| crystal | space group | system | observed | theory | remark | result |
|---|---|---|---|---|---|---|
| HgGeSe | Imm2 | - | - | r²SCAN+rVV10 | - | density 7.23 g/cm³; energy above competing phases 47 meV/atom; cohesive energy 2.62 eV/atom; states at Fermi level 0.00 per eV per atom |
| tetragonal Al2CdTi | P4/mmm | - | - | r2SCAN | - | shear modulus 72 GPa; Young's modulus 176 GPa |
| rhombohedral tristrontium tungstate | R-3 | (11-20) facet | - | HSE06, as a correction to r²SCAN+rVV10 | from the mean of two faces 0.7 eV apart; about 0.3 eV less on a face of like energy | ionisation energy by HSE06 5.50 eV; electron affinity by HSE06 0.73 eV |
| CdI2-type MgI2 | P-3m1 | - | - | HSE06 | - | computed band gap 4.5 eV |
| monoclinic CuZr2Si2 | C2/m | (10-1) facet | - | r2SCAN | - | work function 3.8 eV |
| InGa7N8 | F-43m | - | - | r2SCAN | - | bulk modulus 186 GPa |
| rhombohedral Hf4ScN5 | R-3m | F_i center | - | r2SCAN | - | binding energy of one added F atom 0.81 eV; volume that one added F atom takes up 11.5 Å³; change of the cell's net moment with one F atom added 0.00 μB |
| MnGe2Se4 | Cm | - | - | HSE06 | - | computed band gap 0.0 eV |
| antiperovskite SnLa3C | - | - | - | r2SCAN | - | bulk modulus 66 GPa |
| orthorhombic strontium azide | Fddd | - | bulk modulus = 26 GPa | r²SCAN+rVV10 | - | bulk modulus 46 GPa |
| monoclinic Pb3TeO6 | C2/m | - | - | G0W0 from r²SCAN | - | computed band gap by G0W0 3.23 eV |
| cubic InRh7 | Fm-3m | - | - | r2SCAN | - | shear modulus 126 GPa; Young's modulus 324 GPa |
| triclinic Mn5La5O16 | P1 | (10-1) facet | - | r2SCAN | - | surface energy 1.3 J/m2 |
| CaMnGe2O6 | C2/c | - | - | r²SCAN+U (on a learned potential's structures, which DFT didn't relax again where its forces were small, with any size correction from that potential's own relaxations) | - | migration barrier for interstitial Cu along the easiest path 0.505 eV |
| rhombohedral Sn3SrSe4 | R3m | - | - | HSE06 | - | computed band gap 0.4 eV |
| trigonal ordered Mg0.8Cd0.2Te | P3m1 | - | - | a fit to the RPA's screening (on r²SCAN's bands) | - | inverse range of the screening 1.09 Å⁻¹ |